First-principles data

* Bi-V: r2SCAN+rVV10 interband ε$_2$ at 0.5 eV 11, interband ε$_2$ at 0.75 eV 15, interband ε$_2$ at 1 eV 24, interband ε$_2$ at 1.25 eV 24, interband ε$_2$ at 1.5 eV 18, interband ε$_2$ at 2 eV 18
* tetragonal Ag$_2$CuGeTe$_4$ in #82: r2SCAN+rVV10 interband ε$_2$ at 3 eV 6.3, interband ε$_2$ at 5 eV 9.5
* SrNi2As2 in P4/nmm: DFT (r2SCAN) interband ε$_2$ at 3 eV 6.1, interband ε$_2$ at 5 eV 7.5
* monoclinic Ca$_2$YMgS$_4$ in #10: DFT (r2SCAN) interband ε$_2$ at 3 eV 0.31, interband ε$_2$ at 5 eV 5.1
* orthorhombic Y$_6$GeS$_4$ in #63: DFT (r2SCAN) interband ε$_2$ at 0.5 eV 65, interband ε$_2$ at 0.75 eV 38, interband ε$_2$ at 1 eV 29, interband ε$_2$ at 1.25 eV 21, interband ε$_2$ at 1.5 eV 17, interband ε$_2$ at 2 eV 7.2
* TiNbAl2 in I-4m2: DFT (r2SCAN) interband ε$_2$ at 0.5 eV 42, interband ε$_2$ at 0.75 eV 31, interband ε$_2$ at 1 eV 30, interband ε$_2$ at 1.25 eV 27, interband ε$_2$ at 1.5 eV 24, interband ε$_2$ at 2 eV 19
* hexagonal La$_2$NiAs$_2$ in #194: DFT (r2SCAN) interband ε$_2$ at 0.5 eV 1.8, interband ε$_2$ at 0.75 eV 6.7, interband ε$_2$ at 1 eV 17, interband ε$_2$ at 1.25 eV 15, interband ε$_2$ at 1.5 eV 11, interband ε$_2$ at 2 eV 18
* Hf5Ru6Ga in Immm: DFT (r2SCAN) interband ε$_2$ at 3 eV 19, interband ε$_2$ at 5 eV 15
* hexagonal Y$_3$RhIrPtZn$_3$ in #174: DFT (r2SCAN) interband ε$_2$ at 0.5 eV 82, interband ε$_2$ at 0.75 eV 51, interband ε$_2$ at 1 eV 31, interband ε$_2$ at 1.25 eV 33, interband ε$_2$ at 1.5 eV 32, interband ε$_2$ at 2 eV 16
* hexagonal MnNb$_4$S$_8$ in #194: DFT (r2SCAN) interband ε$_2$ at 0.5 eV 15, interband ε$_2$ at 0.75 eV 6.8, interband ε$_2$ at 1 eV 2.8, interband ε$_2$ at 1.25 eV 1.8, interband ε$_2$ at 1.5 eV 2.6, interband ε$_2$ at 2 eV 5.5
* tetragonal FeCoP in #129: DFT (r2SCAN) interband ε$_2$ at 3 eV 18, interband ε$_2$ at 5 eV 8.2
* monoclinic LaRhSi$_2$ in #11: DFT (r2SCAN) interband ε$_2$ at 3 eV 13, interband ε$_2$ at 5 eV 8.4
* rhombohedral FePt$_2$Cu in #166: DFT (r2SCAN) interband ε$_2$ at 3 eV 14, interband ε$_2$ at 5 eV 5.8
* orthorhombic Y$_4$RhSn$_8$ in #25: DFT (r2SCAN) interband ε$_2$ at 0.5 eV 84, interband ε$_2$ at 0.75 eV 52, interband ε$_2$ at 1 eV 35, interband ε$_2$ at 1.25 eV 23, interband ε$_2$ at 1.5 eV 19, interband ε$_2$ at 2 eV 18
* trigonal LiPtBi$_2$ in #164: DFT (r2SCAN) interband ε$_2$ at 3 eV 9.9, interband ε$_2$ at 5 eV 6.3
* triclinic MgNiZn$_3$ in #1: DFT (r2SCAN) interband ε$_2$ at 3 eV 16, interband ε$_2$ at 5 eV 5.3
* cubic ScMgAgAu in #216: DFT (r2SCAN) interband ε$_2$ at 0.5 eV 90, interband ε$_2$ at 0.75 eV 54, interband ε$_2$ at 1 eV 23, interband ε$_2$ at 1.25 eV 11, interband ε$_2$ at 1.5 eV 7.3, interband ε$_2$ at 2 eV 7.5
* monoclinic Y$_2$Ni$_2$Zn$_3$ in #12: DFT (r2SCAN) interband ε$_2$ at 0.5 eV 70, interband ε$_2$ at 0.75 eV 53, interband ε$_2$ at 1 eV 40, interband ε$_2$ at 1.25 eV 29, interband ε$_2$ at 1.5 eV 22, interband ε$_2$ at 2 eV 17
* monoclinic Ca$_5$YS$_6$ in #12: DFT (r2SCAN) interband ε$_2$ at 0.5 eV 0.32, interband ε$_2$ at 0.75 eV 0.09, interband ε$_2$ at 1 eV 0.03, interband ε$_2$ at 1.25 eV 0.02, interband ε$_2$ at 1.5 eV 0.10, interband ε$_2$ at 2 eV 0.15
* rhombohedral LaMg$_2$Ag$_2$In$_2$ in #166: DFT (r2SCAN) interband ε$_2$ at 0.5 eV 53, interband ε$_2$ at 0.75 eV 42, interband ε$_2$ at 1 eV 24, interband ε$_2$ at 1.25 eV 15, interband ε$_2$ at 1.5 eV 14, interband ε$_2$ at 2 eV 17
* 1T-Ta2CS2 in P-3m1: r2SCAN+rVV10 interband ε$_2$ at 0.5 eV 55, interband ε$_2$ at 0.75 eV 25, interband ε$_2$ at 1 eV 6.9, interband ε$_2$ at 1.25 eV 3.3, interband ε$_2$ at 1.5 eV 2.6, interband ε$_2$ at 2 eV 2.4
* orthorhombic LaRhGa$_2$ in #63: DFT (r2SCAN) interband ε$_2$ at 0.5 eV 63, interband ε$_2$ at 0.75 eV 36, interband ε$_2$ at 1 eV 27, interband ε$_2$ at 1.25 eV 23, interband ε$_2$ at 1.5 eV 23, interband ε$_2$ at 2 eV 21
* TeSe in Fm-3m: r2SCAN+rVV10 interband ε$_2$ at 3 eV 0.43, interband ε$_2$ at 5 eV 0.35
* tetragonal SrCaFeO$_4$ in #107: r2SCAN+U interband ε$_2$ at 3 eV 5.9, interband ε$_2$ at 5 eV 0.82